Simulation summary

r²SCAN run on lanthanum nickel bismuth arsenide LaNi₂BiAs [#129], (100) surface plane, 6.6 Å film finished: mean distance to the nearest neighbour = 2.559 Å, distance between the film's outermost nuclei = 4.896 Å, shortest distance between two atoms = 2.266 Å
r2SCAN+D3(BJ) run on SbGaSe₂Te [#6], two-dimensional (2D) nanosheet, 1 layer (remark: doubtful) finished: electron affinity = 4.90 eV
HSE06 run on TiRu₄NiAl₂ intermetallic [#166], neutral Al vacancy, 32-atom cell finished: density of states within about 0.4 eV of the Fermi level = 0.601 states/eV per atom
GGA-PBEsol run on IrPt [I41/amd], (001) surface, 11.6 Å film finished: surface energy = 2.78 J/m2
r²SCAN run on RuPt₆Pd intermetallic [#123] finished: density of states within about 0.4 eV of the Fermi level = 1.362 states/eV per atom
GGA-PBEsol run on magnesium germanium nitride (110) surface [#122], 6.6 Å film finished: electron affinity = 3.62 eV
HSE06 run on barium niobium oxide Ba₅Nb₄O₁₅ [#164] finished: formation energy = -3.02 eV/atom
HSE06 run on CoSn₄ intermetallic [#125] finished: density of states within about 0.2 eV of the Fermi level = 0.325 states/eV per atom
r²SCAN run on Sn₃GeS₆SeTe [#8] finished: volume = 24.4 Å³/atom
GGA-PBEsol run on BaAl2Sn2 [I4/mmm], neutral Al vacancy, 25-atom cell finished: mean outward shift of the defect site's first shell of neighbours = -0.283 Å, largest shift of a host atom = 0.312 Å
vdW-DF2 run on Mg₂ZrNi₉ intermetallic [#166], Ta-for-Zr substitution, 1 in 4 finished: density of states within about 0.4 eV of the Fermi level = 1.001 states/eV per atom
TM run on FeCo3Pt4 [I4/mmm], Ir substituting for Co (next to 4 Co and 8 Pt), 1 in 12 finished: density of states within about 0.4 eV of the Fermi level = 0.846 states/eV per atom, spin polarisation near the Fermi level = -44.22 %, largest spin moment on one atom = 3.121 μB
HSE06 run on NiAlNO (100) surface [#129], 5.3 Å film finished: ionization potential = 4.74 eV
r²SCAN run on Zr5Ti3Co2Ag6 [I4mm] finished: magnetic moment = 0.31 μB/atom
optB86b-vdW run on Mg2Pd3Sn2 [R3m], Ag substituting for Pd (site 2 of 3), 1 in 12 (remark: doubtful: it includes the strain energy of another functional's geometry) finished: substitution energy = 1.31 eV
HISS run on lead titanium niobium oxide Pb₂TiNbO₆ [#225], Bi-for-Pb substitution, 1 in 8 finished: density of states within about 0.4 eV of the Fermi level = 0.310 states/eV per atom
SevenNet-l3i5 (machine-learned potential) run on Mg₁₄MnBi intermetallic [#187], neutral Mg vacancy (next to 2 Bi and 10 Mg), 32-atom cell, from the pure elements finished: formation energy = 0.39 eV
SevenNet-l3i5 (machine-learned potential) run on PtAgCu2 [P4/mmm], Pd substituting for Ag, 1 in 8 finished: substitution energy = -0.59 eV
HSEsol+SOC run on LaYRuCu intermetallic [#216], (110) surface plane, 9.8 Å film finished: work function = 2.93 eV
vdW-DF2 run on WPt₆Zn intermetallic [#123], neutral Zn vacancy, 32-atom cell, from the pure elements finished: formation energy = 1.23 eV
MS-B86bl run on Ti₅Nb₄ intermetallic [#69] finished: density of states within about 0.4 eV of the Fermi level = 1.633 states/eV per atom
PET-MAD-S 1.6 (machine-learned potential) run on Ti₂AlC MAX phase [#194], Ag-for-Al substitution, 1 in 8 finished: substitution energy = 1.10 eV
LDA run on rock-salt neptunium monoselenide (110) surface, 12.1 Å film (remark: doubtful: it includes the strain energy of another functional's geometry) finished: surface energy = 1.46 J/m2
TM run on L12 TiIr₃ [#221], Sc-for-Ti substitution, 1 in 8 (remark: doubtful: it includes the strain energy of another functional's geometry) finished: substitution energy = 0.64 eV